Simulation summary

crystal	space group	functional	remark	magnetic moment [μB/atom]	experimental value
BaIr4P12	Im-3, No. 204	GGA-PBE	-	0.00	-
RbCuMgS2	I-4m2, No. 119	r²SCAN	-	0.00	-
Na3ReN3	Cmcm, No. 63	r²SCAN	-	0.00	-
NH4VHCl2	Cmcm, No. 63	r2SCAN+rVV10	-	0.00	-
GdNi4As2	P42/mnm, No. 136	r²SCAN	-	0.00	-
Co5Al4Si2	Immm, No. 71	r²SCAN	-	0.00	-
LiMnFeO4	Imma, No. 74	r2SCAN+U	-	0.29	-
RuReO4	C2/m, No. 12	r²SCAN	-	0.00	-
KCr4O8	I4/m	r2SCAN+U	-	0.69	saturation moment per atom 0.68 μB
Ba2PdO3	Immm, No. 71	r2SCANh	-	0.00	-
lithium tungsten oxide	Cmcm, No. 63	GGA-PBE	-	0.00	-
α-PbO	P4/nmm	r2SCAN+rVV10	-	0.00	-
Fe6RhP	I4/mmm, No. 139	r²SCAN	-	2.23	-
cubic perovskite cesium calcium hydride	-	GGA-PBE	-	0.00	-
CeRe5B4	P2/m, No. 10	r²SCAN	-	0.00	-
TlCrS2	R-3m, No. 166	HSE	-	0.75	TlCrS2 (phase not stated): saturation moment per atom 0.497 μB (powder, 3 K)
MnC2O5	C2, No. 5	GGA-PBE	-	0.00	-
PBr3Cl14	R3, No. 146	r2SCAN+D4	-	0.00	-
CdVBr6	C2	r2SCAN+rVV10	the magnetic order is undecided	0.12	-
Li3PdNb2O4	R-3m, No. 166	r²SCAN	-	0.00	-
Cs5AgS2	Imm2, No. 44	GGA-PBE	-	0.00	-
Fe10B3	C2/c	r²SCAN	-	1.89	-
NaBeAs	P-6m2, No. 187	HSEsol	-	0.00	-
Li2Ni3F12	R-3	r²SCAN	the magnetic order is undecided	0.12	-